Calculated properties

Compound & Symmetry & Functional & Ni 3d partial density of states at the Fermi level per eV per Ni atom & S 3p partial density of states at the Fermi level per eV per S atom \\
\hline
Ni6S5 & Cmc21 & r2SCAN & 0.54 & 0.34 \\